Simulation summary

Within PBE+U, Fe2MnO5 in No. 63 is found to have a highest spin moment of any atom of 4.320 Bohr magnetons.